- Hf₀.₅Zr₀.₅O₂:Sc (6.25 cat%) in the monoclinic P21/c phase with compensating V_O on 1.56% of sites, in-plane lattice fixed to the polar phase's (001) plane at 0% biaxial strain, most stable orientation of this phase, one Hf₁₅Zr₁₅Sc₂O₆₃ special quasirandom structure: HSE06 on r2SCAN+rVV10 geometries (remark: not checked against measurements) offset of the highest occupied level from that of the polar Pca2_1 film, aligned at the anions -0.08 eV, conduction-band-minimum shift from the polar Pca21 film's value, anion-aligned 0.01 eV
- antipolar orthorhombic Pbca HfO₂ with a titanium cation fraction of 6.25%, in-plane lattice fixed to the polar phase's (001) plane at -3% biaxial strain, most stable orientation of this phase, one Hf₃₀Ti₂O₆₄ special quasirandom structure: HSE06 on r2SCAN+rVV10 geometries (remark: not checked against measurements) offset of the highest occupied level from that of the polar Pca2_1 film, aligned at the anions -0.24 eV, conduction-band-minimum shift from the polar Pca21 film's value, anion-aligned -0.20 eV